DFT (r2SCAN) gives the In2Mg2Sr2Ba(11-20) surface in R-3m (5.2 Å film) (remark: doubtful: the average over energy may be far from the value at the Fermi level itself, and can even change the other way) a density of electronic states g(E) within roughly 0.2 eV on either side of the Fermi level of 0.692 states/eV per atom.

DFT (r2SCAN) gives the MoNb2Ge6(0 0 1) surface in C222 (13.4 Å film) a density of electronic states g(E) within roughly 0.2 eV on either side of the Fermi level of 0.555 states/eV per atom.

r²SCAN+SOC gives InSrBa in F-43m a density of electronic states g(E) within roughly 0.2 eV on either side of the Fermi level of 1.363 states/eV per atom and a ⟨vF⟩ of 2.022 10⁵ m/s.

hybrid DFT (HSE06) gives cobalt monogermanide in Pnma a density of electronic states g(E) within roughly 0.2 eV on either side of the Fermi level of 0.516 states/eV per atom.

BEEF-vdW gives the W5Ta(1 0 0) surface in C2/m (14.3 Å film) (remark: doubtful) a density of electronic states g(E) within roughly 0.2 eV on either side of the Fermi level of 0.672 states/eV per atom.

DFT (r2SCAN) predicts that the Cu3Mg3Ca(0001) surface in P63/m (10.6 Å film) has a density of electronic states g(E) within roughly 0.2 eV on either side of the Fermi level of 0.410 states/eV per atom.

DFT (LDA) gives Sc4SnBiN2 in P-6m2 a density of electronic states g(E) within roughly 0.2 eV on either side of the Fermi level of 0.458 states/eV per atom.

vdW-DF-cx predicts that the CuNi3(1 1 0) surface in P4/mmm (3.5 Å film) has a density of electronic states g(E) within roughly 0.2 eV on either side of the Fermi level of 1.665 states/eV per atom, a spin polarisation near the Fermi level of -78.25 % and a largest local spin magnetic moment μ_spin of 0.732 μ_B.